First-principles data

Crystal; Symmetry; Case; Theory; Remark; Result; measured
Fe₄CoGa; No. 156; double counting: fixed, bands: pbesol, kelvin: 600; PBEsol+DMFT at 600 K with a fixed double counting; -; "magnetic-ion contribution to the states at the poorer edge of the DMFT gap (0 if there is no gap or a wide band sets it) 0.00 %; average long-lived magnetic moment of the Fe atoms from DMFT 1.83 μB"; -
MnGaAl; P4/nmm; (001) surface; r2SCAN; -; surface energy per unit area 1.2 J/m2; -
Heusler ScPd₂In; No. 225; -; the RPA on the bulk modulus (on r2SCAN's orbitals); -; bulk modulus in the random-phase approximation 137.1 GPa; -
alpha-magnesium sulfate; -; -; r2SCAN; -; formation energy per atom -2.1 eV atom⁻¹; formation enthalpy = -1284.9 kJ/mol, or -2.2195 eV/atom (298 K)
Na8As2Se; C2/m; -; r2SCAN+rVV10; -; calculated E_gap 0.7 eV; -
iron(III) niobate (FeNbO₄); No. 12; -; the RPA on the spins' coupling (on r2SCAN+U's orbitals); -; energy of antiparallel relative to parallel spins in the random phase approximation -81 meV per magnetic atom; -
Hf₄NbSn₃; No. 140; -; r2SCAN; -; calculated E_gap 0.0 eV; -
YTaGe; No. 129; -; r2SCAN; -; average volume per atom 21 Å³/atom; -
Li₂SnCl₆; No. 162; -; r2SCAN+rVV10; -; formation energy per atom -1.6 eV atom⁻¹; -
(010)-oriented VMnB₃ surface; No. 63; -; r2SCAN; -; surface energy per unit area 2.4 J/m2; -
Ta3W2; I4/mmm; -; r2SCAN; -; magnetic moment 0.0 μB/atom; -
(101)-oriented Ti₄Ni₄Ge₇ surface; No. 139; spin-restricted; PBEsol; -; surface energy per unit area 1.7 J/m2; -
zinc tantalate (ZnTa₂O₆); No. 44; -; r2SCAN; -; formation energy per atom -2.7 eV atom⁻¹; -
SrMg₂N₂; No. 164; -; the RPA on formation and cohesion (on r2SCAN's orbitals); -; "cohesive energy E_coh from ACFDT-RPA 3.63 eV atom⁻¹; ACFDT-RPA formation energy -0.87 eV atom⁻¹"; -
(101)-oriented CsHg₈ surface; No. 139; -; r2SCAN; perhaps lowered by a distortion; surface energy per unit area 0.1 J/m2; -
Ga2Si2O7; C2/m; -; r2SCAN; -; average volume per atom 10 Å³/atom; -